Simulation summary

We ran M11 on Ba2Sr2PbGeS8 [Pm] and found that its computed band gap is 6.74 eV.
When Sc5Pd2Au [I4/mcm] is calculated with vdW-DF-C09, the near-Fermi-level density of states (DOS, window half-width ≈ 0.4 eV) is 1.184 states/eV per atom.
We ran r2SCAN+rVV10 on Sr4MnRe3Si4 [I-42m] (remark: not the ground state) and found that its near-Fermi-level density of states (DOS, window half-width ≈ 0.4 eV) is 0.545 states/eV per atom, its degree of spin polarisation around EF is 3.60 %, its maximum atom-resolved spin moment is 3.628 μ_B and its alloy formation enthalpy from the P4/nmm parent compounds SrMnSi and SrReSi is -50.46 meV atom⁻¹.
We ran r2SCAN on neutral silicon on the germanium site in ordered Si1.5Ge0.5C [Pmn2_1] (supercell of 24 atoms) and found that its near-Fermi-level density of states (DOS, window half-width ≈ 0.4 eV) is 0.107 states/eV per atom.
We ran PET-MAD-S 1.6 (machine-learned potential) on Hg4ZnSe2Te3 [Imm2] and found that its mean atomic volume is 31.6 A^3/atom.
When a neutral silver vacancy defect (site 2 of 4) in AgAl [I4mm] (supercell of 24 atoms) is calculated with r2SCAN+D3(BJ), the near-Fermi-level density of states (DOS, window half-width ≈ 0.4 eV) is 0.345 states/eV per atom.
When a neutral tantalum vacancy defect in TaIrCu4 [F-43m] (supercell of 24 atoms) is calculated with mBEEF, the near-Fermi-level density of states (DOS, window half-width ≈ 0.4 eV) is 0.545 states/eV per atom.
When CuSn2GaO4(100) [C2/m] (5.6 Å thick film) is calculated with r2SCAN, the IP is 4.58 eV.